| crystal | space group | functional | lowest optical phonon at the zone centre (negative if imaginary) [cm⁻¹] |
|---|---|---|---|
| cubic OsO3 | Pm-3m | PBEsol | 321.0 |